Task: estimate the r2SCAN on r2SCAN+rVV10 geometries result for a C atom (in C4H10Ga; bonded to 2 H, C and Ga; one of 2 alike) of reacted GaEt3 (split into C4H10Ga (on Ge) and C2H5 (on Si)) on buckled-dimer Si0.5Ge0.5(100)p(2×2) surface without adsorbates (coverage 0.82 per nm²) (remark: one random arrangement of the alloy; other products may be lower).
Answer: Bader charge of C (ground state) -0.34 e, Bader charge of C (with the core hole, counting its charge) -1.18 e and adsorbate's gain of Bader electrons with the core hole (which overstates the charge transfer) 0.33

Task: estimate the G0W0@ωB97X-D3(BJ)//ωB97X-D3(BJ) result for gaseous NiCl2(NCMe) (name: (acetonitrile)dichloronickel) (remark: not checked against measurements).
Answer: binding energy of occupied level 13 (counted from the highest, with levels of like energy grouped) 11.7 eV, binding energy of occupied level 14 (counted from the highest, with levels of like energy grouped) 13.1 eV, binding energy of occupied level 15 (counted from the highest, with levels of like energy grouped) 13.2 eV, binding energy of occupied level 16 (counted from the highest, with levels of like energy grouped) 13.3 eV, binding energy of occupied level 17 (counted from the highest, with levels of like energy grouped) 13.9 eV and binding energy of occupied level 18 (counted from the highest, with levels of like energy grouped) 14.2 eV

Task: estimate the GGA-PBEsol result for migration of the Cr_Nb–v_Nb pair in Nb (niobium) (path: the lowest for long-range travel) (remark: an unconfirmed saddle).
Answer: migration barrier 1.28 eV

Task: estimate the rev-vdW-DF2 result for Al(CH3)2Cl adsorbed on Al-terminated Al3Ti(110) precovered with 10.0 Cl per nm² (1.4 nm² cell) (remark: the surface itself rearranges; the layer rearranges into a lower form than its reference; an adsorbed state may be short-lived; may include a further rebuilding of the surface).
Answer: net Bader charge on the adsorbate -0.80 e, work function change on adsorption -0.02 eV and highest harmonic wavenumber of the adsorbate 3062 cm-1

Task: estimate the PBEsol ΔSCF on r2SCAN+rVV10 geometries result for a Si atom (bonded to 2 H and 2 N, and to O of the surface) of intact adsorbed SiH2(NHtBu)2 on amorphous InGaZnO4 with a surface OH density of 6.9 nm⁻² (coverage 0.43 per nm²) (remark: its lab check passed, but had no case like this; one small patch, and a learned potential made the glass; the surface is metastable, as it has a lower form; a bond of the surface opens).
Answer: core-level Si 2p3/2 binding energy (from the vacuum level of the adsorbate-free surface, calibrated to one measured line) 105.38 eV

Task: estimate the ωB97M-V/SMD//B3LYP-D4 result for the aqueous first transition state for cleaving the Si-O bond of SiF3-OSi(OH)3 (a SiO2 cluster) by acid hydrolysis involving H3O⁺ (4 further explicit waters, etchant at 1 mol/L, associative path; at this point: Si-O forms).
Answer: Si-O Wiberg bond order (bond to the leaving group) 0.73, intrinsic atomic orbital charge on the central Si 2.08 e, intrinsic atomic orbital charge on the leaving O -1.02 e and Si-O Wiberg bond order (forming bond) 0.26

Task: estimate the transition-state theory on r2SCAN+rVV10 result for the reaction O-H* + AlMe2Cl → O-AlMeCl* + CH4 (first ligand exchange) on amorphous HfO2 with 6.7 OH per nm² (1.19 nm² cell) (remark: this method missed its lab check on barriers; one patch of a glass that a learned potential made; other bonds change too).
Answer: log10 of the rate constant of crossing the barrier in s⁻¹ (from the adsorbed state, 100 °C) 4.5, log10 of the rate constant of crossing the barrier in s⁻¹ (from the adsorbed state, 200 °C) 6.2, log10 of the rate constant of crossing the barrier in s⁻¹ (from the adsorbed state, 300 °C) 7.3 and log10 of the rate constant of crossing the barrier in s⁻¹ (from the adsorbed state, 400 °C) 8.1

Q: What does r²SCAN give for non-polar orthorhombic (Pbcn) Hf0.5Zr0.5O2 with Mg on 3.12% of the cation sites and W on 3.12% of the cation sites (stress-free, one quasi-random Hf15Zr15MgWO64 cell) (remark: not checked against measurements)?
A: The shortest edge of the pseudocubic cell is 4.931 Å, the middle edge of the pseudocubic cell is 5.221 Å and the longest edge of the pseudocubic cell is 5.728 Å.

Task: estimate the dielectric-dependent range-separated hybrid r2SCAN result for a vacancy of B beside O on N's site in free-standing monolayer h-BN (remark: an unsure charge correction; such values missed their lab check).
Answer: transition level above valence band (-1/-2) 7.51 eV and transition level relative to the vacuum level (-1/-2) -0.34 eV

Q: What does HSE give for La_Zr in zircon-type ZrSiO4 (charge 0, spin 1/2, about C1 symmetry, nucleus: O with 1 Si at 1.66 Å and 2 Zr at 2.21 to 2.30 Å, 2.27 Å from the atom with the most spin) (remark: the defect's images may have set the spin's place)?
A: The principal ¹⁷O hyperfine value (smallest in size) is 2.91 MHz, the principal ¹⁷O hyperfine value (middle in size) is 4.39 MHz, the principal ¹⁷O hyperfine value (largest in size) is -166 MHz and the core-polarization part of the isotropic ¹⁷O hyperfine coupling is 47.8 MHz.

Task: estimate the ωB97M-V/SMD//B3LYP-D4 with no outer waters and a literature proton hydration energy result for the aqueous equilibrium [Sr(C2H7O7P2)(H2O)7]⁺ ⇌ [Sr(C2H6O7P2)(H2O)5] + 2 H2O + H⁺ (ligand, in any protonation state: 1-hydroxyethane-1,1-diphosphonate) (remark: this method missed its lab check; the method's mean absolute error on like measurements is 4.1 log units).
Answer: pKa at 25 °C -5.6 and standard Gibbs energy of reaction at 25 °C -31.8 kJ/mol

Task: estimate the PBEsol on HSE06 geometries result for the O_i–Cl_O center in baddeleyite (zirconia) (charge -2, spin 1/2, on the O site with 3 Zr at a mean 2.09 Å, about C1 symmetry, nucleus: O with 4 Zr at 2.12 to 2.28 Å, 2.12 Å from the atom with the most spin).
Answer: isotropic ¹⁷O hyperfine coupling a 1.92 MHz, axial ¹⁷O hyperfine coupling b (A∥ = a + 2b) -5.31 MHz, quadrupole coupling eQVzz/h of ¹⁷O -0.34 MHz and net spin on the atom (in its Voronoi cell) 0.058 electrons

Q: What does HSE give for polar o-Hf0.25Zr0.75O2 with 12.5% of the cations replaced by Sc and 3.12% of the O sites left vacant as compensation (stress-free, one quasi-random Zr21Hf7Sc4O62 cell) (remark: the polar phase is strongly distorted)?
A: The mean static permittivity (at fixed strain) is 27.3, the static permittivity along the long axis a (at fixed strain) is 20.3, the static permittivity along b (at fixed strain) is 25.5 and the static permittivity along the polar axis c (at fixed strain) is 36.1.

Task: estimate the r²SCAN result for the Hf_Y–Ge_Y center in cubic yttrium oxide (space group No. 206) (charge -2, on the Y site with 6 O at 2.28 Å and the Y site with 6 O at 2.25 to 2.33 Å, atom: Ge with 2 O at 2.00 to 2.04 Å, part of the defect).
Answer: Bader charge of Ge (ground state) 0.18 e

Q: What does r2SCAN+rVV10 give for SiHMe3 adsorbed on bare Cu2O(111) (coverage 0.81 per nm², intact) (remark: not checked against measurements; at best metastable, as a reacted form is lower in r2SCAN+rVV10)?
A: The adsorption energy (negative if bound) is -1.16 eV.

Q: What does CCSD(T)//ωB97X-D3(BJ) give for gaseous Mo(MeCp) (name: (methylcyclopentadienyl)molybdenum)?
A: The adiabatic electron affinity is 1.09 eV.

Task: estimate the r2SCAN+rVV10 result for SiH3(NMe2) adsorbed on bare Re(0001) (coverage 0.95 per nm², intact).
Answer: net Bader charge on the adsorbate -0.28 e and work function change on adsorption -0.88 eV

Task: estimate the rev-vdW-DF2 result for RuCl4* → RuCl3* + Cl* on CsCl-type RuSi(110), Ru/Si termination, 16.5 Ru per nm² precoverage (0.97 nm² cell) (remark: this method missed its lab check on clean surfaces' barriers; the program warned about an electronic state; an adsorbed state may be short-lived; it may split as it lands).
Answer: activation barrier from the adsorbed reactant 0.08 eV

Task: estimate the DD-PBE0 on HSE06 geometries result for Sc on Al's site next to a vacancy of N in wurtzite AlN (space group P63mc) (charge 0, spin 1/2, about Cs symmetry, nucleus: Sc with 4 N at 2.08 to 2.88 Å, part of the defect and with the most spin).
Answer: net spin on the atom (in its Voronoi cell) 0.361 electrons

Q: What does r2SCAN+rVV10 give for a rearranged form of fluorinated wurtzite ZnO(10-10), with F, after adsorbing 6.0 HF per nm² (1.34 nm² cell) (remark: a rebuilt layer, which a real surface needn't reach)?
A: The mean Bader charge before the modification (lifted surface Zn bonded to 2 F of the added atoms) is 1.34 e, the mean Bader charge after the modification (lifted surface Zn bonded to 2 F of the added atoms) is 1.46 e, the mean length of the intact back bonds to O before the modification (lifted surface Zn bonded to 2 F of the added atoms) is 1.935 Å and the mean length of the intact back bonds to O after the modification (lifted surface Zn bonded to 2 F of the added atoms) is 1.937 Å.

Q: What does r²SCAN give for the 12 O atoms (those within 4 Å of the defect) at an O vacancy (charge +2; the missing O was bonded to 2 In and 1 Zn; nearest metals In at 2.1 Å, Zn at 2.2 Å, In at 2.3 Å, Zn at 2.6 Å and Zn at 3.2 Å) in amorphous In-Zn-O with In:Zn = 1:2 (remark: not checked against measurements; a learned potential made the glass; without the cell's charged background, about 0.2 eV higher per unit of positive charge)?
A: The mean initial-state O 1s binding-energy shift (relative to the same atoms without the defect) is 0.16 eV.

Q: What does HSE06 ΔSCF on r2SCAN+rVV10 geometries give for a C atom (in C2H7NOSb; bonded to 3 H and N; C-N 1.46 Å) of the adsorbed product of the step O-Sb(NMe2)2* + H2O → O-Sb(NMe2)(OH)* + HNMe2 (earlier: Sb(NMe2)3 binds at O-H and loses NMe2 as HNMe2) on OH-terminated α-cristobalite SiO2(101) bearing 4.9 single Si–OH groups per square nanometer (coverage 0.61 per nm²) (remark: its lab check passed, but had no case like this; the product may have lower forms; less sure, as electrons probably drifted into a level that the hole pulls down)?
A: The core-level C 1s binding energy (from the vacuum level of the adsorbate-free surface, calibrated to one measured line) is 291.44 eV.

Task: estimate the r2SCAN with half a core hole result for an O atom (neighbours Zn at 1.84 Å (which has 4 O), Zn at 1.92 Å (4 O), Zn at 1.92 Å (4 O)) in amorphous Ga-Zn oxide (Ga:Zn = 1:5) (defect-free, quenched sample 4, 1 eV broadening, energy scale calibrated to ZnO's measured peak) (remark: such values missed their lab check; a learned potential made the glass).
Answer: peak energy of the O K-edge absorption (5th of 5 peaks) 546.7 eV

Task: estimate the LAK on r2SCAN geometries result for an O atom (bonded to 3 In and 1 Ga; 3.76 Å from the defect) at interstitial H (charge -1; as H on metal; nearest metals In at 1.8 Å, In at 2.0 Å, Ga at 3.2 Å, Zn at 3.3 Å and Ga at 3.5 Å) in amorphous In-Ga-Zn oxide (In:Ga:Zn = 3:1:1) (remark: such values missed their lab check; a learned potential made the glass; usually not the lowest form at this charge).
Answer: quadrupole coupling C_Q of ¹⁷O -2.41 MHz